Computed values

Compound; Symmetry; Method; Volume [Å³/atom]
tetragonal Ti3Ni; P4/mmm, no. 123; PET-OMat-S (machine-learned potential); 15.2